Calculated properties

Calculations on GaSeCl in Pnnm, #58 with r2SCAN+rVV10 yield an energy of formation of -1.04 eV per atom.
With r2SCAN, we obtain for ScCuAg2 in I-4m2, #119 an absorption of a small sphere in water (400 to 700 nm) of 20 μm²/μm³ and an absorption of a small sphere in water (700 to 1350 nm) of 6.1 μm²/μm³.
Calculations on MgV5O12 in P1, #1 with r2SCAN+U yield a field gradient Vzz (Mg) of -0.87 ×10²¹ V/m², a field gradient's asymmetry (Mg) of 0.74, a quadrupole coupling size (Mg) of 4.17 MHz and a highest NQR line (Mg) of 1.15 MHz.
Calculations on Zr3Co2RuGa3 in P-62m, #189 with r2SCAN yield a mean Bader charge (Zr) of 1.48 e, a mean Bader charge (Co) of -1.19 e, a mean Bader charge (Ru) of -1.08 e and a mean Bader charge (Ga) of -0.33 e.
Calculations on Ca6Zn5Al in Cmmm, #65 with r2SCAN yield a plasma frequency of 4.72 eV, a rms Fermi velocity of 5.95 ×10⁵ m/s, a resistivity times mean free path of 14.3 ×10⁻¹⁶ Ω m², a lowest plasma frequency of 4.44 eV, a highest plasma frequency of 5.15 eV and a resistivity times mean free path along best axis of 12.3 ×10⁻¹⁶ Ω m².
Calculations on SrPd2Sb in Pna21, #33 with r2SCAN yield a mean Bader charge (Sr) of 1.40 e, a mean Bader charge (Pd) of -0.63 e and a mean Bader charge (Sb) of -0.14 e.
With r2SCAN+rVV10 shifted to the HSE06 gap, we obtain for C16H30NiO6 in P-1, #2 an onset of direct absorption at 1 per μm of 4.06 eV, a theoretical onset above band gap of 0.10 eV, an onset of direct absorption at 10 per μm of 4.57 eV, a direct absorption at 589 nm of 0.00 per μm and an efficiency of an ideal solar cell 0.5 μm thick by direct absorption of 0.0 %.
With r2SCAN, we obtain for Ba2NiRh2 in Immm, #71 (remark: metallic, and in good metals electrons carry most of the heat) a bulk over shear modulus of 3.19, a longitudinal sound speed of 3.43 km/s, a transverse sound speed of 1.61 km/s, a mean sound speed of 1.82 km/s, a Debye temperature of 189 K and a minimum lattice thermal conductivity of 0.45 W/(m K).
With r2SCAN, we obtain for K2NaO(NO2) in I4cm, #108 a distance to the next valence band of 0.00 eV.
With r2SCAN+U+rVV10, we obtain for C14H28CoNa2O20 in P-1, #2 a mean Bader charge (Na) of 0.90 e, a mean Bader charge (Co) of 1.46 e, a mean Bader charge (H) of 0.55 e, a mean Bader charge (C) of 0.48 e and a mean Bader charge (O) of -1.27 e.
With r2SCAN+U, we obtain for CsNpWO6 in Imma, #74 a net moment of 0.00 μB per atom.
Calculations on CeAgCl6 in C2/m, #12 with r2SCAN+rVV10 yield a net moment of 0.00 μB per atom.